1. RuTe8S7O32 (P1): r²SCAN (remark: the magnetic order is undecided) largest atomic moment 0.90 μB, magnetisation 0.03 T, lead of parallel spins over the best other order 0.0 meV per magnetic atom
2. Sr$_{2}$NbO$_{4}$ (I4/mmm): r²SCAN largest atomic moment 0.29 μB, magnetisation 0.00 T, size of the spin polarisation at Fermi level 0.00 %, lead of parallel spins over the best other order -6 meV per magnetic atom
3. LaZnC (C2/m): r²SCAN (remark: the magnetic order is undecided) largest atomic moment 0.03 μB, magnetisation 0.04 T, size of the spin polarisation at Fermi level 9 %
4. B2 TaRu: r²SCAN largest atomic moment 0.51 μB, magnetisation 0.20 T, size of the spin polarisation at Fermi level 59 %, lead of parallel spins over the best other order 4.6 meV per magnetic atom
5. Zr$_{5}$Hg$_{4}$ (P6$_{3}$/mcm): r²SCAN largest atomic moment 0.56 μB, magnetisation 0.00 T, size of the spin polarisation at Fermi level 0.00 %, lead of parallel spins over the best other order -48 meV per magnetic atom
6. Ag$_{11}$CuV$_{12}$F$_{72}$ (C2/m): r²SCAN (remark: the magnetic order is undecided) largest atomic moment 0.53 μB, magnetisation 0.00 T
7. HgMo$_{6}$Se$_{8}$ (R$\bar{3}$): r²SCAN (remark: the magnetic order is undecided) largest atomic moment 0.16 μB, magnetisation 0.06 T, lead of parallel spins over the best other order 2 meV per magnetic atom
8. TiAs (Fm-3m): r²SCAN largest atomic moment 0.39 μB, magnetisation 0.00 T, size of the spin polarisation at Fermi level 0.00 %, lead of parallel spins over the best other order -7.5 meV per magnetic atom
9. Bi$_{4}$Mn$_{3}$ScO$_{12}$ (C2): HSE06 (remark: the magnetic order is undecided) largest atomic moment 3.32 μB, magnetisation 0.55 T, lead of parallel spins over the best other order 0.0 meV per magnetic atom
10. CeNiPb (Pnma): r²SCAN largest atomic moment 0.92 μB, magnetisation 0.00 T, size of the spin polarisation at Fermi level 0.00 %, lead of parallel spins over the best other order -4.2 meV per magnetic atom
11. CaLa$_{2}$Ni$_{6}$ (P6/mmm): r²SCAN (remark: the magnetic order is undecided) largest atomic moment 0.32 μB, magnetisation 0.00 T, size of the spin polarisation at Fermi level 0.00 %, lead of parallel spins over the best other order -2 meV per magnetic atom
12. Zr$_{2}$TiTe$_{4}$ (C2/m): r2SCAN+rVV10 largest atomic moment 1.13 μB, magnetisation 0.00 T, size of the spin polarisation at Fermi level 0.00 %, lead of parallel spins over the best other order -9 meV per magnetic atom